Computed values

Crystal	Space group	Theory	Remark	Magnetic moment [μB per atom]
Gd2Si2O7	P-1	DFT-r2SCAN	the magnetic order is undecided	0.00
WGa31Sn8Sb16Te8	No. 8	r²SCAN+rVV10	the magnetic order is undecided	0.05